Computed values

- alpha-dirubidium oxalate: r2SCAN with spin–orbit coupling r²SCAN bandgap including SOC 4.78 eV
- Na3Li2PuO6 [C2/m]: r2SCAN+U electric field gradient Vzz at Li 0.04 ×10²¹ V/m², η of the EFG at Li 0.68, Li quadrupolar coupling magnitude 0.039 MHz, frequency of the uppermost Li NQR line 0.021 MHz
- C10H6N2O4Se2 [P21/c]: r2SCAN+rVV10 mean net atomic charge of C from Bader analysis 0.59 e, mean net atomic charge of H from Bader analysis 0.07 e, mean net atomic charge of O from Bader analysis -1.20 e, mean net atomic charge of N from Bader analysis -1.29 e, mean net atomic charge of Se from Bader analysis 0.53 e
- Rb4Be3O5 [C2/c]: r²SCAN splitting of the top two valence bands 0.00 eV
- BaSi6 [Cmcm]: r²SCAN bare intraband plasma frequency ħω_p 4.37 eV, lowest unscreened intraband plasma energy over electric-field directions 2.32 eV, lowest plasmon energy ħω_pl 13.99 eV, solar absorptance of an opaque sample 50 %, visible light transmittance of a 10 nm film 27 %, spectral width of the indefinite-permittivity range 0.51 eV
- Mg2Ir3Si [Cmmm]: r²SCAN elastic constant C11 335 GPa, elastic constant C12 90.2 GPa, elastic constant C13 111 GPa, elastic constant C22 343 GPa, elastic constant C23 137 GPa, elastic constant C33 371 GPa
- SrMgAg2 [P63/mmc]: r²SCAN L* 88, CIELAB a* (+ red, − green) 2, CIELAB b* (+ yellow, − blue) 0.00, C* (CIELAB color) 2
- SnSbAs2 [Cm]: r2SCAN+rVV10 elastic constant C46 13.3 GPa
- Ba2SrAg3O6 [P4/mmm]: r²SCAN absorptive part of the interband relative permittivity at 3 eV 1.4, absorptive part of the interband relative permittivity at 5 eV 2.1
- WPdPt6 [P4/mmm]: r²SCAN bulk resistivity times mean free path along the axis where the product is largest 22.8 ×10⁻¹⁶ Ω m²
- Fr2Bi2O5 [P1]: HSE06 calculated smallest direct gap 3.32 eV, calculated Eg^SOC 3.09 eV, calculated smallest same-k valence-to-conduction gap with SOC 3.23 eV
- Ti4CuAu3 [P4mm]: r²SCAN Ti 3d electron count per atom (filled states) 2.9, band center ε_3d − EF of occupied Ti states -1.49 eV, Cu 3d electron count per atom (filled states) 9.7, band center ε_3d − EF of occupied Cu states -3.02 eV, Au 5d electron count per atom (filled states) 9.6, band center ε_5d − EF of occupied Au states -5.34 eV